Simulation summary

## underdense amorphous InGaZnO₄ of density 5.53 g/cm³, Ga atom (bonded to 4 O at 1.84 to 1.88 Å), defect-free quenched configuration #4
HSE06 on r2SCAN geometries results
remark: such values missed their lab check; a learned potential made the glass
quadrupole coupling C_Q of ⁷¹Ga: -13.5 MHz